First-principles data

formula	system	functional	remark	initial-state In 3d binding energy shift due to the defect, for a single atom 3.2 Å from the defect centre [eV]	change in In 3d binding energy on introducing the defect (initial-state model, single atom, lower in value of 2 kinds of site 3.3 Å from the defect centre) [eV]	defect-induced In 3d core-level binding energy shift (initial-state approximation, mean of 2 atoms at 3.3 Å from the defect centre, higher-valued of 2 groups there) [eV]	initial-state O 1s binding energy shift due to the defect, for a single atom 3.4 Å from the defect centre [eV]	initial-state O 1s binding energy shift due to the defect, for a single atom 3.5 Å from the defect centre [eV]	initial-state In 3d binding energy shift due to the defect, for a single atom 3.9 Å from the defect centre [eV]
amorphous Al2O3 on bixbyite In2O3(001)	Fe on In's site with added H (charge +1; spin moment 5 μB; 3.8 Å into the bixbyite In2O3 from the interface; nearest its centre are Fe at 1.1 Å, H at 1.1 Å and O at 1.3 Å) in a stack	PBEsol on HSE06 geometries	atoms' shifts narrowly missed their lab check; one small model of the interface	0.28	0.32	0.41	0.29	0.34	0.33